First-principles data

Rb3Na2CuF9 (P-3m1)
functional: r2SCAN meta-GGA
spin polarisation of current: -77 %